DFT results

Compound	Symmetry	Functional	Remark	Energy of mixing ΔE_mix (reference states: ScF3 and GaF3, both in space group Pm-3m) [meV/atom]
trigonal ScGa2F9	No. 164	DFT (PBEsol)	doubtful: the cell and its end members may not have kept one structure	-9.713